Computed values

SrCa2Te3 (space group P-3m1)
functional: optB88-vdW
formation energy per atom: -1.9 eV per atom

ZnGa2Te2Se2 (space group C2)
functional: DFT-HSE06
highest Γ-point phonon frequency of the simulation cell: 239.4 cm-1

CdY3N (space group Pm-3m)
functional: HSEsol
volume: 22 Å³ per atom

InAsO4 (space group I41/a)
functional: DFT-PBEsol
ε(0): 17

Mg4SSeTe2 (space group Amm2)
functional: DFT-r2SCAN
volume: 29 Å³ per atom

Ta2Se (space group P4/nmm), -1.6% uniaxial strain along [110]
functional: rVV10
wavenumber of the lowest-lying optical phonon at the Brillouin zone centre (negative if imaginary): 41.72 cm-1

ZrNbGe2Sb2 (space group P4mm)
functional: PET-MAD-S 1.6 (machine-learned potential)
G_VRH: 79.17 GPa
Hill-averaged Young's modulus: 186.8 GPa
elastic stiffness c11: 162.5 GPa
elastic stiffness c12: 69.71 GPa
elastic stiffness c13: 47.66 GPa
elastic stiffness c33: 222.1 GPa

Ra2SrCaBr8 (space group C2/m), +1% uniaxial strain along [010]
functional: DFT-r2SCAN
wavenumber of the lowest-lying optical phonon at the Brillouin zone centre (negative if imaginary): -25.08 cm-1
average electronic part of the relative permittivity: 3.107
polarization-averaged long-wavelength refractive index: 1.763